First-principles data

## reaction Ru(CH2CHCHCH2)(PhEt)* → Ru(PhEt)* + CH2CHCHCH2* on Ru(10-11), PhEt: ethylbenzene
harmonic transition-state theory on RPBE//rev-vdW-DF2 results
remark: an adsorbate's ring lies on the surface, and has nearly left its metal
log10(k_f/s⁻¹) at 200 °C: 11.3
log10(k_f/s⁻¹) at 300 °C: 11.6
log10(k_f/s⁻¹) at 400 °C: 11.8

## the reaction O2* → 2 O* on Ir(111) precovered with 2.5 Me-amd per nm², 1.61 nm² cell, Me-amd: N,N'-dimethylacetamidinate
harmonic transition-state theory on optB88-vdW//rev-vdW-DF2 results
remark: the same calculation in rev-vdW-DF2 missed its lab check on clean surfaces' barriers; an adsorbed state may be short-lived
log10(k_f/s⁻¹) at 200 °C: 12.8
log10(k_f/s⁻¹) at 300 °C: 12.8
log10(k_f/s⁻¹) at 400 °C: 12.8

## reaction Rh(EtCp)(chd)* + O* → Rh(cyclo[C(CHCH3)CHCHCHCH])(chd)* + OH* on Rh(100), chd: 1,3-cyclohexadiene
harmonic transition-state theory on optB88-vdW//rev-vdW-DF2 results
remark: the same calculation in rev-vdW-DF2 missed its lab check on barriers
log10 of the forward reaction rate per site in s⁻¹ at unit coverages and 200 °C: 4.6
log10 of the forward reaction rate per site in s⁻¹ at unit coverages and 300 °C: 6.0
log10 of the forward reaction rate per site in s⁻¹ at unit coverages and 400 °C: 7.0

## CH3CH2I(ads) → CH3CHI(ads) + H(ads) on acetylacetonate-covered Mo(110) (2.3 ligands/nm²), 1.75 nm² cell, acac: acetylacetonate
harmonic transition-state theory on RPBE//rev-vdW-DF2 results
remark: the layer has a lower arrangement that the search missed; the reactant is unbound in this method, so this means little
log10(k_f/s⁻¹) at 200 °C: -1.3
log10(k_f/s⁻¹) at 300 °C: 1.1
log10(k_f/s⁻¹) at 400 °C: 2.7